Calculated properties

formula, symmetry, method, mean atomic volume [Å³/atom]
Cu2PbSnS5, "P3m1, #156", rev-vdW-DF2, 19